Calculated properties

r²SCAN gives CaGeC [P4/nmm] an electrical resistivity at 300 K of 38 μΩ-cm. HISS gives YCuP [P-6m2] a Debye temperature Θ<sub>D</sub> from the average sound velocity of 475.2 K. HSE06 predicts that Pb<sub>7</sub>Sn<sub>3</sub> [C2/m] (+2% biaxial strain in (001), no Poisson relaxation) has a mean density of states in a window of roughly ±0.2 eV centred on E<sub>F</sub> of 0.460 states/eV per atom and an average of the two in-plane principal stresses (tension taken as positive) of 2.004 GPa. PET-OMat-S (machine-learned potential) predicts that Cd<sub>4</sub>SnSe<sub>5</sub> [I4/mmm] (remark: without LO-TO splitting) has a highest phonon wavenumber at q = 0 (without LO–TO splitting) of 147 cm-1. PBEsol gives Fe<sub>6</sub>SiGe<sub>2</sub> [P-62m] a min. optical phonon freq. at Γ (imag. as negative) of 94.67 cm-1. r²SCAN gives Sr2CaRuSe6 [I4/m] a mean density of states in a window of roughly ±0.2 eV centred on E<sub>F</sub> of 0.225 states/eV per atom. r²SCAN gives ZrGeO4 [I41/amd] an E<sub>form</sub> of -2.8 eV atom⁻¹. MS0 gives rhombohedral GeTe (uniaxial [11-20] strain of +3%) an energy relative to the unstrained structure of 6.284 meV atom⁻¹ and a uniaxial tensile stress (negative in compression) of 2.503 GPa.